First-principles data

GaAs (gallium arsenide), As_Ga–Ga_As pair, charge -1, spin 1/2, about C3v symmetry, nucleus: As with 3 Ga at 2.46 Å and 1 As at 2.52 Å, with the most spin, mean of 3 alike / DD-PBE0 on HSE06 geometries (remark: this charge is never the stable one) / eQV_zz/h at the ⁷⁵As nucleus: 88.3 MHz / site spin magnetisation (Voronoi-cell integration): 0.133 electrons